| compound | case | theory | nuclear quadrupole coupling constant of ¹¹B [MHz] | asymmetry parameter of the electric-field-gradient (EFG) tensor | net spin within the atom's Voronoi cell [electrons] | l = 0 projected spin population in the atom's PAW sphere [electrons] | l = 1 component of the spin population in the atom's PAW sphere [electrons] |
|---|---|---|---|---|---|---|---|
| hexagonal BN | complex formed by boron-site magnesium and a missing nitrogen atom, at the measured lattice, charge -1, spin 1/2, about Cs symmetry, nucleus: B with 3 N at 1.43 Å, 2.42 Å from the atom with the most spin | HSE06 hybrid DFT | 3.60 | 0.03 | 0.044 | 0.002 | 0.027 |